orthorhombic indium tin fluoride InSnF5 (Immm, No. 71)
functional: r2SCAN
mass per unit volume: 3.798 g/cm3
nearest-neighbor distance averaged over all atoms: 2.056 Å
cell length a: 4.121 Å
cell length b: 7.670 Å
unit-cell edge length c: 9.089 Å
average nearest-neighbor distance at the 6-coordinate Sn site: 1.985 Å

InTl2 (I4/mmm)
functional: HSE06
lowest optical-branch frequency at the BZ center (negative for an imaginary mode): 30.53 cm^-1

monoclinic barium tin lead oxide Ba2SnPbO6 (C2/m, No. 12), +1% uniaxial strain along [100]
functional: HSE06
theoretical bandgap energy: 1.34 eV

orthorhombic W-Ni compound WNi2 (Immm, No. 71), -2% biaxial strain in the (001) plane
functional: optB88-vdW
theoretical bandgap energy: 0.00 eV